Calculated properties

According to r²SCAN+rVV10, Hg3MoO6 (P-1) has a G of 15 GPa and an elastic modulus of 40 GPa.
According to Boltzmann equation in the hybrid HSE06, with Hf's mass set to 47.9, Hf2O(AsO4)2 (C2/m) (temperature: 300, mass of: Hf, mass: 47.9) has a ⟨κ_l⟩ (300 K, BTE, HSE06, one element assigned a different mass) of 5.51 W m-1 K-1, a lattice thermal conductivity along the most conductive direction at 300 K from the Boltzmann transport equation (HSE06, atomic mass of one element changed) of 7.92 W m-1 K-1, a lattice thermal conductivity along the least conductive direction at 300 K (BTE, HSE06, atomic mass of one element changed) of 3.79 W m-1 K-1, a κ_L,max/κ_L,min at 300 K (HSE06 phonon BTE, mass of one element altered) of 2.09, an average isotopically pure lattice thermal conductivity at 300 K (BTE, HSE06, atomic mass of one element changed) of 5.51 W m-1 K-1 and a mean relative phonon linewidth at 300 K (BTE, HSE06, one element's mass changed) of 2.19 %.